Simulation summary

According to r2SCAN meta-GGA, Ru2RhNiAl4 (space group Pmm2) has a DOS near EF (about ±0.4 eV) of 0.266 states/eV per atom.